Simulation summary

We ran r²SCAN+rVV10 on the band of the antisymmetric deformation of CH3 bonded to N (mixed with the antisymmetric deformation of CH3 bonded to C; scissor of CH2 bonded to C and N; 8 modes per cell) at the reacting site after the step Hf(NEtMe)4 → Hf(NEtMe)3* + NEtMe* on bare α-quartz SiO2(0001), closed by siloxane bridges (1.4 nm² supercell) (remark: such values missed their lab check in r2SCAN+rVV10; the product may have lower forms) and found that its harmonic wavenumber of the lowest mode in the band is 1450 cm-1 and its harmonic frequency ω of the band's highest-frequency mode is 1512 cm-1.

We ran r²SCAN+rVV10 on the band of the antisymmetric N-C stretch of CH3 bonded to N (mixed with the skeletal bend at Si bonded to C and three N; 2 modes per cell) at the reacting site after the step N-H* + SiMe2(NMe2)2 → N-SiMe(NMe2)2* + CH4 on β-Si3N4(0001) surface terminated with 6.0 NH2 and 6.0 NH per nm² (1.5 nm² supercell) (remark: such values missed their lab check in r2SCAN+rVV10; the product may have lower forms) and found that its harmonic wavenumber of the lowest mode in the band is 1189 cm-1, its harmonic frequency ω of the band's highest-frequency mode is 1204 cm-1, its ν̃_harm (E ⊥ surface) is 1195 cm-1 and its harmonic IR band position for light polarized parallel to the surface is 1190 cm-1.

We ran r²SCAN+rVV10 on the band of the rock of GeH3 bonded to Si (mixed with the motion of the slab's own bonds; 2 modes per cell) at the reacting site after the step GeH4(g) → GeH3* + H* (at the two atoms of one dimer (bare Si and bare Si)) on clean Si0.75Ge0.25(001)-2×1 (2.4 nm² supercell) (remark: the product may have lower forms) and found that its harmonic wavenumber of the lowest mode in the band is 467 cm-1 and its harmonic frequency ω of the band's highest-frequency mode is 477 cm-1.

When the band of the bend of OH bonded to two Zr (the higher in wavenumber of 2 such; 4 modes per cell) at the reacting site before the step O-H* + MoO2Cl2 → O-MoO2Cl* + HCl on hydroxylated monoclinic ZrO2(-111), with 4.5 bridging OH per nm² (1.3 nm² cell) is calculated with r²SCAN+rVV10 (remark: such values missed their lab check in r2SCAN+rVV10), the harmonic wavenumber of the lowest mode in the band is 764 cm-1 and the harmonic frequency ω of the band's highest-frequency mode is 783 cm-1.

We ran r²SCAN+rVV10 on the band of the skeletal bend at C bonded to Mo and O (mixed with the skeletal bend at Mo bonded to five C and O; skeletal bend at O bonded to C and Hf; the highest in wavenumber of 3 such; 2 modes per cell) at the reacting site after the step Mo(CO)6 → Mo(CO)5* + CO on hydroxyl-terminated monoclinic HfO2(-111) with 2.3 terminal and 2.3 bridged OH per nm² (1.3 nm² supercell) (remark: such values missed their lab check in r2SCAN+rVV10; the product may have lower forms) and found that its harmonic wavenumber of the lowest mode in the band is 538 cm-1 and its harmonic frequency ω of the band's highest-frequency mode is 550 cm-1.

We ran r²SCAN+rVV10 on the band of the rock of CH3 bonded to N (mixed with the rock of CH3 bonded to C; the 2nd highest in wavenumber of 3 such; 5 modes per cell) at the reacting site after the step N-H* + Hf(NEtMe)4 → N-Hf(NEtMe)3* + HNEtMe on AlN(10-10), with one NH2 on each top Al and one H on each top N (0.9 nm² cell) (remark: noisy force constants; the product may have lower forms) and found that its harmonic wavenumber of the lowest mode in the band is 1097 cm-1, its harmonic frequency ω of the band's highest-frequency mode is 1144 cm-1, its ν̃_harm (E ⊥ surface) is 1128 cm-1 and its harmonic IR band position for light polarized parallel to the surface is 1136 cm-1.

When the band of the rock of CH3 bonded to C (the lower in wavenumber of 2 such; 2 modes per cell) at the reacting site after the step O-H* + Hf(MeCp)2Me(OMe) → O-Hf(MeCp)2(OMe)* + CH4 on hydroxylated α-Al2O3(0001) surface with 15.3 bridging OH groups per nm² (1.4 nm² supercell) is calculated with r²SCAN+rVV10 (remark: such values missed their lab check in r2SCAN+rVV10; the product may have lower forms), the harmonic wavenumber of the lowest mode in the band is 985 cm-1 and the harmonic frequency ω of the band's highest-frequency mode is 991 cm-1.

We ran r²SCAN+rVV10 on the band of the bend of SiH bonded to three Si (2 modes per cell) at the reacting site before the step SiH2Cl* → SiH* + HCl(g) (at two bonded surface atoms (Ge-SiH2Cl and Ge-H)) on Si(110) with adsorbed H covering the rest of the surface (1.3 nm² supercell) and found that its harmonic wavenumber of the lowest mode in the band is 619 cm-1 and its harmonic frequency ω of the band's highest-frequency mode is 639 cm-1.

We ran r²SCAN+rVV10 on the band of the twist of CH2 bonded to C and N (3 modes per cell) at the reacting site after the step Ge-H* + Hf(NEtMe)4 → Ge-Hf(NEtMe)3* + HNEtMe on Ge(100)-(2×1) with the dangling bond of each dimer atom saturated by H (1.3 nm² supercell) (remark: the product may have lower forms) and found that its harmonic wavenumber of the lowest mode in the band is 1295 cm-1 and its harmonic frequency ω of the band's highest-frequency mode is 1333 cm-1.

When the band of the scissor of OH2 bonded to Ga (the lower in wavenumber of 2 such; 2 modes per cell) on GaN(0001) surface with 75% of the surface Ga sites terminated by OH and 25% by H2O (1.0 nm² supercell) is calculated with r²SCAN+rVV10 (remark: the slab has an unscreened polarization field), the harmonic wavenumber of the lowest mode in the band is 1522 cm-1 and the harmonic frequency ω of the band's highest-frequency mode is 1541 cm-1.

When the band of the antisymmetric deformation of CH3 bonded to Ru and Si (the lower in wavenumber of 2 such; 2 modes per cell) at the reacting site before the step Cl* + SiMe3* → SiMe3Cl (earlier: SiMe3Cl dissociates at its bond to Cl) on clean Ru(0001) (1.0 nm² supercell) is calculated with r²SCAN+rVV10 (remark: such values missed their lab check in r2SCAN+rVV10), the harmonic wavenumber of the lowest mode in the band is 1321 cm-1 and the harmonic frequency ω of the band's highest-frequency mode is 1340 cm-1.